Calculated properties

1. rutile TiO2 with 1 Al for Ti and 1 F for O in 8 formula units, lowest arrangement found, (110) film clamped to the lattice of IrO2, space group Cm, the ideal rutile cell's axes a ≤ b: LDA (remark: not checked against measurements) a 4.437 Å, cell parameter along the b axis 4.437 Å, cell length c 3.140 Å, V/f.u. 30.90 Å³, maximum lattice angle deviation from 90° 0.7 degrees
2. gaseous Ru(O)H⁺, triplet, cation of: hydridooxoruthenium: ωB97M-V//ωB97X-D3(BJ) (remark: the singlet is spin-contaminated, so the true gap may differ much; a ground state's spin is unsure) E(singlet) − E(triplet) 0.05 eV